MACE-MPA-0 (machine-learned potential) run on CuGaSiTe4 (I-4) finished: shear modulus (Hill average) = 17.61 GPa, Young's modulus (Hill average) = 44.71 GPa, elastic constant C11 = 47.18 GPa, elastic constant C12 = 19.91 GPa, elastic constant C13 = 27.48 GPa, elastic constant C33 = 48.68 GPa
DFT-PBEsol run on YIn3AlN5 (Imm2, no. 44), same cell size and shape as ScIn3AlN5 finished: bulk modulus = 171 GPa